Relaxed structures from a DFT study of RhCl(PF3)2 adsorbed on Rh(100)

They can include metastable forms and reference structures, such as a clean host or a free molecule. Learned potentials proposed many of the starting structures, and made any amorphous part.

A slab (ClF6P2Rh126), relaxed in rev-vdW-DF2 with the first 75 atoms held:
135
Lattice="13.4753 0 0 0 13.4753 0 0 0 25" pbc="T T F"
Rh 0 0 6
Rh 2.695 0 6
Rh 5.39 0 6
Rh 8.085 0 6
Rh 10.78 0 6
Rh 0 2.695 6
Rh 2.695 2.695 6
Rh 5.39 2.695 6
Rh 8.085 2.695 6
Rh 10.78 2.695 6
Rh 0 5.39 6
Rh 2.695 5.39 6
Rh 5.39 5.39 6
Rh 8.085 5.39 6
Rh 10.78 5.39 6
Rh 0 8.085 6
Rh 2.695 8.085 6
Rh 5.39 8.085 6
Rh 8.085 8.085 6
Rh 10.78 8.085 6
Rh 0 10.78 6
Rh 2.695 10.78 6
Rh 5.39 10.78 6
Rh 8.085 10.78 6
Rh 10.78 10.78 6
Rh 1.348 1.348 7.906
Rh 4.043 1.348 7.906
Rh 6.738 1.348 7.906
Rh 9.433 1.348 7.906
Rh 12.128 1.348 7.906
Rh 1.348 4.043 7.906
Rh 4.043 4.043 7.906
Rh 6.738 4.043 7.906
Rh 9.433 4.043 7.906
Rh 12.128 4.043 7.906
Rh 1.348 6.738 7.906
Rh 4.043 6.738 7.906
Rh 6.738 6.738 7.906
Rh 9.433 6.738 7.906
Rh 12.128 6.738 7.906
Rh 1.348 9.433 7.906
Rh 4.043 9.433 7.906
Rh 6.738 9.433 7.906
Rh 9.433 9.433 7.906
Rh 12.128 9.433 7.906
Rh 1.348 12.128 7.906
Rh 4.043 12.128 7.906
Rh 6.738 12.128 7.906
Rh 9.433 12.128 7.906
Rh 12.128 12.128 7.906
Rh 0 0 9.811
Rh 2.695 0 9.811
Rh 5.39 0 9.811
Rh 8.085 0 9.811
Rh 10.78 0 9.811
Rh 0 2.695 9.811
Rh 2.695 2.695 9.811
Rh 5.39 2.695 9.811
Rh 8.085 2.695 9.811
Rh 10.78 2.695 9.811
Rh 0 5.39 9.811
Rh 2.695 5.39 9.811
Rh 5.39 5.39 9.811
Rh 8.085 5.39 9.811
Rh 10.78 5.39 9.811
Rh 0 8.085 9.811
Rh 2.695 8.085 9.811
Rh 5.39 8.085 9.811
Rh 8.085 8.085 9.811
Rh 10.78 8.085 9.811
Rh 0 10.78 9.811
Rh 2.695 10.78 9.811
Rh 5.39 10.78 9.811
Rh 8.085 10.78 9.811
Rh 10.78 10.78 9.811
Rh 1.346 1.346 11.729
Rh 6.742 1.345 11.726
Rh 9.433 1.348 11.729
Rh 12.127 1.347 11.728
Rh 4.043 1.351 11.723
Rh 1.348 4.048 11.736
Rh 4.051 4.03 11.712
Rh 6.742 4.044 11.726
Rh 9.432 4.042 11.728
Rh 12.127 4.042 11.724
Rh 4.038 6.726 11.737
Rh 6.726 6.749 11.75
Rh 9.431 6.736 11.729
Rh 12.133 6.738 11.736
Rh 1.335 9.428 11.738
Rh 4.042 9.432 11.724
Rh 6.744 9.434 11.728
Rh 9.436 9.433 11.723
Rh 12.115 9.441 11.712
Rh 1.358 12.116 11.75
Rh 4.044 12.134 11.728
Rh 6.727 12.117 11.747
Rh 9.431 12.132 11.726
Rh 12.129 12.133 11.726
Rh 1.358 6.748 11.763
Rh 2.695 0.021 13.556
Rh 5.39 0.024 13.555
Rh 8.088 0.002 13.557
Rh 10.781 0 13.557
Rh 13.473 0.003 13.558
Rh 2.704 2.695 13.554
Rh 5.395 2.693 13.556
Rh 8.085 2.696 13.557
Rh 10.78 2.695 13.557
Rh 13.471 2.69 13.552
Rh 2.714 5.357 13.602
Rh 5.391 5.358 13.556
Rh 8.088 5.388 13.558
Rh 10.775 5.386 13.552
Rh 13.438 5.353 13.582
Rh 2.688 8.078 13.595
Rh 5.425 8.054 13.582
Rh 8.107 8.086 13.556
Rh 10.781 8.094 13.554
Rh 13.442 8.104 13.602
Rh 2.663 10.815 13.582
Rh 5.429 10.819 13.586
Rh 8.109 10.78 13.555
Rh 10.779 10.785 13.556
Rh 13.444 10.781 13.556
Cl 4.101 9.492 15.189
Rh 1.293 6.683 15.387
F 2.328 3.815 16.652
P 2.455 5.392 16.713
F 11.898 7.71 16.652
P -0.001 7.841 16.713
F 4.035 5.495 16.76
F 0.099 9.421 16.762
F 2.212 5.537 18.268
F 0.144 7.598 18.268

A slab (ClF6P2Rh126), relaxed in rev-vdW-DF2 with the first 75 atoms held:
135
Lattice="13.4753 0 0 0 13.4753 0 0 0 25" pbc="T T F"
Rh 0 0 6
Rh 2.695 0 6
Rh 5.39 0 6
Rh 8.085 0 6
Rh 10.78 0 6
Rh 0 2.695 6
Rh 2.695 2.695 6
Rh 5.39 2.695 6
Rh 8.085 2.695 6
Rh 10.78 2.695 6
Rh 0 5.39 6
Rh 2.695 5.39 6
Rh 5.39 5.39 6
Rh 8.085 5.39 6
Rh 10.78 5.39 6
Rh 0 8.085 6
Rh 2.695 8.085 6
Rh 5.39 8.085 6
Rh 8.085 8.085 6
Rh 10.78 8.085 6
Rh 0 10.78 6
Rh 2.695 10.78 6
Rh 5.39 10.78 6
Rh 8.085 10.78 6
Rh 10.78 10.78 6
Rh 1.348 1.348 7.906
Rh 4.043 1.348 7.906
Rh 6.738 1.348 7.906
Rh 9.433 1.348 7.906
Rh 12.128 1.348 7.906
Rh 1.348 4.043 7.906
Rh 4.043 4.043 7.906
Rh 6.738 4.043 7.906
Rh 9.433 4.043 7.906
Rh 12.128 4.043 7.906
Rh 1.348 6.738 7.906
Rh 4.043 6.738 7.906
Rh 6.738 6.738 7.906
Rh 9.433 6.738 7.906
Rh 12.128 6.738 7.906
Rh 1.348 9.433 7.906
Rh 4.043 9.433 7.906
Rh 6.738 9.433 7.906
Rh 9.433 9.433 7.906
Rh 12.128 9.433 7.906
Rh 1.348 12.128 7.906
Rh 4.043 12.128 7.906
Rh 6.738 12.128 7.906
Rh 9.433 12.128 7.906
Rh 12.128 12.128 7.906
Rh 0 0 9.811
Rh 2.695 0 9.811
Rh 5.39 0 9.811
Rh 8.085 0 9.811
Rh 10.78 0 9.811
Rh 0 2.695 9.811
Rh 2.695 2.695 9.811
Rh 5.39 2.695 9.811
Rh 8.085 2.695 9.811
Rh 10.78 2.695 9.811
Rh 0 5.39 9.811
Rh 2.695 5.39 9.811
Rh 5.39 5.39 9.811
Rh 8.085 5.39 9.811
Rh 10.78 5.39 9.811
Rh 0 8.085 9.811
Rh 2.695 8.085 9.811
Rh 5.39 8.085 9.811
Rh 8.085 8.085 9.811
Rh 10.78 8.085 9.811
Rh 0 10.78 9.811
Rh 2.695 10.78 9.811
Rh 5.39 10.78 9.811
Rh 8.085 10.78 9.811
Rh 10.78 10.78 9.811
Rh 1.348 1.347 11.73
Rh 4.041 1.348 11.73
Rh 6.737 1.349 11.726
Rh 9.435 1.349 11.73
Rh 12.128 1.349 11.729
Rh 1.346 4.043 11.729
Rh 4.039 4.042 11.727
Rh 6.73 4.039 11.719
Rh 12.129 4.042 11.729
Rh 9.437 4.054 11.739
Rh 1.346 6.736 11.73
Rh 4.045 6.738 11.732
Rh 6.744 6.735 11.746
Rh 12.116 6.733 11.739
Rh 1.347 9.434 11.726
Rh 4.041 9.433 11.729
Rh 6.733 9.437 11.731
Rh 9.436 9.427 11.745
Rh 12.133 9.441 11.718
Rh 1.348 12.129 11.729
Rh 4.04 12.13 11.728
Rh 6.737 12.129 11.73
Rh 9.432 12.125 11.733
Rh 12.129 12.132 11.727
Rh 9.421 6.749 11.751
Rh 8.075 2.691 13.548
Rh 0.003 8.096 13.548
Rh 2.695 0 13.557
Rh 5.392 0.002 13.556
Rh 8.085 0.01 13.556
Rh 10.78 0.001 13.558
Rh 13.473 0.001 13.557
Rh 0.001 2.694 13.559
Rh 2.694 2.697 13.557
Rh 5.387 2.693 13.557
Rh 10.791 2.692 13.555
Rh 0.003 5.38 13.555
Rh 2.695 5.39 13.558
Rh 5.385 5.376 13.556
Rh 8.07 5.35 13.594
Rh 10.791 5.378 13.604
Rh 2.685 8.086 13.556
Rh 5.365 8.086 13.558
Rh 8.066 8.102 13.607
Rh 10.82 8.1 13.593
Rh 0.002 10.784 13.557
Rh 2.693 10.778 13.556
Rh 5.382 10.788 13.555
Rh 8.084 10.805 13.561
Rh 10.795 10.785 13.556
Rh 9.481 6.695 15.458
Cl 7.767 8.473 15.896
F 9.163 3.542 16.465
F 12.642 6.905 16.467
P 8.683 5.039 16.65
P 11.159 7.42 16.666
F 7.127 4.776 16.758
F 11.46 8.967 16.792
F 8.961 5.127 18.203
F 11.07 7.122 18.216

A slab (ClF6P2Rh126), relaxed in rev-vdW-DF2 with the first 75 atoms held:
135
Lattice="13.4753 0 0 0 13.4753 0 0 0 25" pbc="T T F"
Rh 0 0 6
Rh 2.695 0 6
Rh 5.39 0 6
Rh 8.085 0 6
Rh 10.78 0 6
Rh 0 2.695 6
Rh 2.695 2.695 6
Rh 5.39 2.695 6
Rh 8.085 2.695 6
Rh 10.78 2.695 6
Rh 0 5.39 6
Rh 2.695 5.39 6
Rh 5.39 5.39 6
Rh 8.085 5.39 6
Rh 10.78 5.39 6
Rh 0 8.085 6
Rh 2.695 8.085 6
Rh 5.39 8.085 6
Rh 8.085 8.085 6
Rh 10.78 8.085 6
Rh 0 10.78 6
Rh 2.695 10.78 6
Rh 5.39 10.78 6
Rh 8.085 10.78 6
Rh 10.78 10.78 6
Rh 1.348 1.348 7.906
Rh 4.043 1.348 7.906
Rh 6.738 1.348 7.906
Rh 9.433 1.348 7.906
Rh 12.128 1.348 7.906
Rh 1.348 4.043 7.906
Rh 4.043 4.043 7.906
Rh 6.738 4.043 7.906
Rh 9.433 4.043 7.906
Rh 12.128 4.043 7.906
Rh 1.348 6.738 7.906
Rh 4.043 6.738 7.906
Rh 6.738 6.738 7.906
Rh 9.433 6.738 7.906
Rh 12.128 6.738 7.906
Rh 1.348 9.433 7.906
Rh 4.043 9.433 7.906
Rh 6.738 9.433 7.906
Rh 9.433 9.433 7.906
Rh 12.128 9.433 7.906
Rh 1.348 12.128 7.906
Rh 4.043 12.128 7.906
Rh 6.738 12.128 7.906
Rh 9.433 12.128 7.906
Rh 12.128 12.128 7.906
Rh 0 0 9.811
Rh 2.695 0 9.811
Rh 5.39 0 9.811
Rh 8.085 0 9.811
Rh 10.78 0 9.811
Rh 0 2.695 9.811
Rh 2.695 2.695 9.811
Rh 5.39 2.695 9.811
Rh 8.085 2.695 9.811
Rh 10.78 2.695 9.811
Rh 0 5.39 9.811
Rh 2.695 5.39 9.811
Rh 5.39 5.39 9.811
Rh 8.085 5.39 9.811
Rh 10.78 5.39 9.811
Rh 0 8.085 9.811
Rh 2.695 8.085 9.811
Rh 5.39 8.085 9.811
Rh 8.085 8.085 9.811
Rh 10.78 8.085 9.811
Rh 0 10.78 9.811
Rh 2.695 10.78 9.811
Rh 5.39 10.78 9.811
Rh 8.085 10.78 9.811
Rh 10.78 10.78 9.811
Rh 4.044 1.347 11.728
Rh 6.741 1.345 11.724
Rh 1.342 1.351 11.748
Rh 9.444 1.36 11.739
Rh 1.34 4.043 11.737
Rh 4.041 4.043 11.723
Rh 6.733 4.043 11.717
Rh 9.44 4.045 11.732
Rh 1.359 6.747 11.71
Rh 4.045 6.739 11.723
Rh 6.729 6.742 11.722
Rh 9.429 6.741 11.724
Rh 12.137 6.731 11.735
Rh 1.347 9.432 11.724
Rh 4.045 9.435 11.727
Rh 6.74 9.436 11.727
Rh 9.444 9.421 11.748
Rh 12.125 9.425 11.736
Rh 1.349 12.127 11.725
Rh 4.044 12.129 11.727
Rh 6.74 12.128 11.728
Rh 9.434 12.129 11.727
Rh 12.129 12.127 11.725
Rh 12.134 1.356 11.752
Rh 12.143 4.025 11.764
Rh 2.732 2.714 13.541
Rh 8.047 5.393 13.54
Rh 5.395 0.004 13.554
Rh 8.085 0 13.557
Rh 5.402 2.698 13.552
Rh 8.073 2.689 13.555
Rh 10.754 2.682 13.602
Rh 0.028 5.376 13.582
Rh 2.692 5.407 13.552
Rh 5.38 5.389 13.554
Rh 10.691 5.394 13.564
Rh 0.03 8.078 13.552
Rh 2.702 8.084 13.553
Rh 5.388 8.085 13.554
Rh 8.066 8.089 13.555
Rh 10.778 8.119 13.619
Rh 0.001 10.771 13.555
Rh 2.692 10.775 13.554
Rh 5.392 10.781 13.555
Rh 8.088 10.785 13.556
Rh 10.785 10.795 13.559
Rh 0.003 13.435 13.553
Rh 2.707 13.458 13.551
Rh 10.773 13.47 13.558
Rh 0.065 2.627 13.804
Rh 12.017 4.157 15.398
Cl 11.113 6.64 15.606
P 0.601 2.202 15.848
F 1.928 1.376 16.183
F 13.136 1.331 16.777
F 10.24 1.698 16.754
P 10.622 3.23 16.78
F 9.154 3.815 16.844
F 0.911 3.377 16.876
F 10.96 3.328 18.323

A slab (ClF6P2Rh126), relaxed in rev-vdW-DF2 with the first 75 atoms held:
135
Lattice="13.4753 0 0 0 13.4753 0 0 0 25" pbc="T T F"
Rh 0 0 6
Rh 2.695 0 6
Rh 5.39 0 6
Rh 8.085 0 6
Rh 10.78 0 6
Rh 0 2.695 6
Rh 2.695 2.695 6
Rh 5.39 2.695 6
Rh 8.085 2.695 6
Rh 10.78 2.695 6
Rh 0 5.39 6
Rh 2.695 5.39 6
Rh 5.39 5.39 6
Rh 8.085 5.39 6
Rh 10.78 5.39 6
Rh 0 8.085 6
Rh 2.695 8.085 6
Rh 5.39 8.085 6
Rh 8.085 8.085 6
Rh 10.78 8.085 6
Rh 0 10.78 6
Rh 2.695 10.78 6
Rh 5.39 10.78 6
Rh 8.085 10.78 6
Rh 10.78 10.78 6
Rh 1.348 1.348 7.906
Rh 4.043 1.348 7.906
Rh 6.738 1.348 7.906
Rh 9.433 1.348 7.906
Rh 12.128 1.348 7.906
Rh 1.348 4.043 7.906
Rh 4.043 4.043 7.906
Rh 6.738 4.043 7.906
Rh 9.433 4.043 7.906
Rh 12.128 4.043 7.906
Rh 1.348 6.738 7.906
Rh 4.043 6.738 7.906
Rh 6.738 6.738 7.906
Rh 9.433 6.738 7.906
Rh 12.128 6.738 7.906
Rh 1.348 9.433 7.906
Rh 4.043 9.433 7.906
Rh 6.738 9.433 7.906
Rh 9.433 9.433 7.906
Rh 12.128 9.433 7.906
Rh 1.348 12.128 7.906
Rh 4.043 12.128 7.906
Rh 6.738 12.128 7.906
Rh 9.433 12.128 7.906
Rh 12.128 12.128 7.906
Rh 0 0 9.811
Rh 2.695 0 9.811
Rh 5.39 0 9.811
Rh 8.085 0 9.811
Rh 10.78 0 9.811
Rh 0 2.695 9.811
Rh 2.695 2.695 9.811
Rh 5.39 2.695 9.811
Rh 8.085 2.695 9.811
Rh 10.78 2.695 9.811
Rh 0 5.39 9.811
Rh 2.695 5.39 9.811
Rh 5.39 5.39 9.811
Rh 8.085 5.39 9.811
Rh 10.78 5.39 9.811
Rh 0 8.085 9.811
Rh 2.695 8.085 9.811
Rh 5.39 8.085 9.811
Rh 8.085 8.085 9.811
Rh 10.78 8.085 9.811
Rh 0 10.78 9.811
Rh 2.695 10.78 9.811
Rh 5.39 10.78 9.811
Rh 8.085 10.78 9.811
Rh 10.78 10.78 9.811
Rh 1.34 1.345 11.72
Rh 6.74 1.348 11.725
Rh 9.435 1.349 11.725
Rh 12.133 1.342 11.735
Rh 4.044 1.35 11.72
Rh 1.348 4.044 11.723
Rh 4.045 4.043 11.722
Rh 6.741 4.044 11.727
Rh 9.433 4.043 11.729
Rh 12.125 4.041 11.724
Rh 1.346 6.737 11.722
Rh 4.046 6.728 11.72
Rh 6.741 6.74 11.726
Rh 9.434 6.738 11.727
Rh 12.128 6.737 11.728
Rh 1.354 9.441 11.745
Rh 4.052 9.423 11.715
Rh 6.723 9.445 11.747
Rh 9.428 9.434 11.726
Rh 12.134 9.438 11.748
Rh 4.038 12.127 11.735
Rh 6.729 12.127 11.736
Rh 9.431 12.131 11.725
Rh 1.331 12.101 11.765
Rh 12.134 12.133 11.751
Rh 5.394 0.027 13.545
Rh 2.701 2.704 13.546
Rh 2.706 8.055 13.542
Rh 8.09 0.001 13.557
Rh 10.774 0.015 13.558
Rh 13.47 0.021 13.613
Rh 2.719 0.071 13.557
Rh 5.393 2.704 13.555
Rh 8.085 2.694 13.555
Rh 10.78 2.697 13.557
Rh 13.471 2.703 13.551
Rh 0.002 5.381 13.553
Rh 2.694 5.384 13.554
Rh 5.39 5.386 13.554
Rh 8.085 5.392 13.555
Rh 10.783 5.386 13.555
Rh 0.009 8.053 13.55
Rh 5.391 8.066 13.553
Rh 8.083 8.088 13.556
Rh 10.766 8.074 13.551
Rh 2.672 10.712 13.604
Rh 5.417 10.774 13.627
Rh 8.085 10.783 13.558
Rh 10.741 10.784 13.551
Rh 13.424 10.743 13.778
Rh 1.573 12.283 15.391
Cl 3.888 11.006 15.633
P 12.759 10.336 15.791
F 11.851 9.097 16.206
F 11.969 11.425 16.625
P 0.964 0.341 16.775
F 12.971 0.929 16.796
F 1.738 1.72 16.796
F 0.42 10.048 16.872
F 1.065 0.011 18.319
